Computed values

ZnInGaO4 (zinc indium gallium oxide) in R3m, No. 160, Ir_{Zn} / DD-RSH-CAM / PL band width W(300 K) for electron capture by the +3 state 0.81 eV